DFT results

the reaction CH3C(C)CHCCH2* → CH3C(C)CH* + CH2C* on Ru(0001); RPBE//rev-vdW-DF2 (remark: not checked against measurements); reaction energy E_rxn, non-interacting separate adsorbates: -0.21 eV
uncovered Mo(110) surface, reaction F* + BF2* → BF3 (ligand's removal by a reducing agent's fragment; following BF3 → BF2* + F*; the grafted B is bonded to two Mo of the surface), lateral cell area of 1.12 nm²; rev-vdW-DF2//r²SCAN+rVV10 (remark: not checked against measurements); reaction energy to the separated products: 0.59 eV; ΔE_rxn (adsorbed products, before desorption): -0.05 eV; E_des of the gaseous product: 0.64 eV